Calculated properties

tetragonal Cr-Fe-Al compound CrFe₂Al in P4/mmm, (110) surface plane, 5.9 Å film by r2SCAN meta-GGA (remark: doubtful) -> calculated electronic band gap 0.00 eV
triclinic Ba₄SnGe₃O₁₂ in P1 by HSE06 hybrid DFT -> calculated electronic band gap 4.69 eV
orthorhombic MgCu₂SiS₂Se₂ in Fmm2 by DFT (PBEsol) -> calculated electronic band gap 1.21 eV
orthorhombic Ni-Sn compound NiSn₂ in Pnma by HSE06 hybrid DFT -> calculated electronic band gap 0.00 eV
Cu2InSn in Pmmn, (100) surface, 4.1 Å film by HISS+SOC -> calculated electronic band gap 0.00 eV
trigonal strontium magnesium oxide SrMgO₂ in P3₁21 by DFT (PBEsol) -> calculated electronic band gap 3.22 eV
tetragonal Ta-Fe compound Ta₅Fe in P4/mmm, (101) surface plane, 6.0 Å film by PBEsol+DMFT -> calculated electronic band gap 0.00 eV
tetragonal Nb-Ir compound Nb₈Ir in I4/mmm, (110) surface plane, 13.7 Å film by r2SCAN meta-GGA -> calculated electronic band gap 0.00 eV
monoclinic yttrium molybdenum nitride YMoN₃ in P2₁/m, (110) surface plane, 8.9 Å film by r2SCAN meta-GGA -> calculated electronic band gap 1.67 eV
tetragonal magnesium silicide Mg₃Si₂ in P4₃2₁2, (100) surface plane, 7.8 Å film by r2SCAN meta-GGA -> calculated electronic band gap 0.00 eV
cubic La₄Po₃Te in Pm3̄m by HSE06 hybrid DFT -> calculated electronic band gap 0.00 eV
rhombohedral palladium monotelluride in R3m, (112̄0) surface plane, 5.5 Å film by vdW-DF-cx -> calculated electronic band gap 0.00 eV; vs observed: bulk PdTe (NiAs type, P63/mmc): band gap = 0 eV (a metal, no gap)